Computed values

The neutral point defect V<sub>Hf</sub> (next to 5 Co, 7 Cr and 4 Hf) in HfCrCo (space group Amm2) (simulation box of 36 atoms) was studied in optB88-vdW, where its DOS within ~0.4 eV of E<sub>F</sub> equals 1.157 states/eV per atom.
The point defect F<sub>B</sub> in W<sub>2</sub>B (ditungsten boride) (space group I4/mcm) (on 1 of 8 sublattice sites) was studied in LDA, where its DOS within ~0.4 eV of E<sub>F</sub> equals 0.608 states/eV per atom.
The point defect Sb<sub>As</sub> (site 2 of 2) in La<sub>8</sub>As<sub>5</sub>P (space group I-4) (10% Sb-doped) was studied in PBEsol, where its DOS within ~0.4 eV of E<sub>F</sub> equals 0.812 states/eV per atom.
The point defect Al<sub>In</sub> in D019 Ni<sub>3</sub>In (on 1 of 6 sublattice sites) was studied in HSE06, where its DOS within ~0.4 eV of E<sub>F</sub> equals 0.354 states/eV per atom, its spin polarization P close to the Fermi level equals -31.59 % and its maximum site-projected spin moment equals 0.711 Bohr magnetons.
The point defect Al<sub>Pt</sub> (4-fold site) in La<sub>2</sub>Pt<sub>3</sub>HfGe<sub>4</sub> (space group P-4m2) (16.7% Al-doped) was studied in PBEsol, where its DOS within ~0.4 eV of E<sub>F</sub> equals 0.450 states/eV per atom.
The point defect Ga<sub>Sn</sub> (site 1 of 2) in CaRu<sub>4</sub>Sn<sub>6</sub> (space group I-42m) (on 1 of 18 sublattice sites) was studied in HSE06, where its DOS within ~0.4 eV of E<sub>F</sub> equals 0.456 states/eV per atom.
The neutral point defect V<sub>Ag</sub> in TiAgAl<sub>2</sub> (space group I-4m2) (simulation box of 36 atoms) was studied in v2-sregTM, where its DOS within ~0.4 eV of E<sub>F</sub> equals 0.800 states/eV per atom.
A neutral O interstitial in CaRhNiSi2 (space group I-4m2) (25-atom cell) was studied in HSE06, where its DOS within ~0.4 eV of E<sub>F</sub> equals 0.374 states/eV per atom.
Within AM05, the neutral point defect Co<sub>Sc</sub> in Sc<sub>2</sub>Co<sub>6</sub>B (space group Fm-3m) (simulation box of 36 atoms) is found to have a DOS within ~0.4 eV of E<sub>F</sub> of 1.168 states/eV per atom, a spin polarization P close to the Fermi level of -48.69 %, a cell spin magnetic moment of 21.53 Bohr magnetons and a maximum site-projected spin moment of 1.854 Bohr magnetons.
Within HSEsol, TiMo<sub>7</sub>N<sub>8</sub> (space group P-6m2) is found to have a DOS within ~0.4 eV of E<sub>F</sub> of 0.302 states/eV per atom.
Br substituting for S (site 6 of 7) in NbW3S7Se (space group P3m1) (1 in 21) was studied in rev-vdW-DF2, where its DOS within ~0.4 eV of E<sub>F</sub> equals 0.296 states/eV per atom.
Within r2SCAN, the neutral point defect Zn<sub>Pd</sub> in FeRhPdZn (space group F-43m) (simulation box of 32 atoms) is found to have a DOS within ~0.4 eV of E<sub>F</sub> of 0.567 states/eV per atom, a spin polarization P close to the Fermi level of -54.92 %, a cell spin magnetic moment of 31.95 Bohr magnetons and a maximum site-projected spin moment of 3.438 Bohr magnetons.